{"compound": "In2TeS4", "space_group": "I4/m", "method": "r2SCAN+rVV10, without spin-orbit coupling, at 300 K", "conduction-band density of states effective mass [m_0]": 0.79, "density of states effective mass of holes mdh [m_0]": 6.48}
{"compound": "Sr2GaSbO6", "space_group": "C2/m, No. 12", "method": "r2SCAN+rVV10", "conduction-band density of states effective mass [m_0]": 0.32, "density of states effective mass of holes mdh [m_0]": 5.33, "minimum energy separation to the next conduction band for states near the CBM [eV]": 3.98, "smallest principal value of the conduction-band effective mass tensor [m_0]": 0.29, "effective electron mass mn* in the direction of largest mass [m_0]": 0.34, "magnitude of the exchange splitting of the conduction band edge [eV]": 0.00}